DFT results

compound & space group & system & method & magnetization M [μB per atom] \\
\hline
UNi$_{4}$In intermetallic & F$\bar{4}$3m & - & r²SCAN & 0.34 \\
EuOBr & P4/nmm & +1.6% uniaxial strain along [001] & r²SCAN+D3(BJ) & 2.00 \\